{"compound": "ScZr2TaO", "space_group": "P4/mmm", "method": "r2SCAN", "Sc 3d PDOS per atom integrated over occupied states": 1.7, "normalized first moment of the occupied Sc 3d projected density of states about E_F [eV]": -1.95, "Zr 4d PDOS per atom integrated over occupied states": 3.0, "normalized first moment of the occupied Zr 4d projected density of states about E_F [eV]": -1.76, "Ta 5d PDOS per atom integrated over occupied states": 4.0, "normalized first moment of the occupied Ta 5d projected density of states about E_F [eV]": -1.25}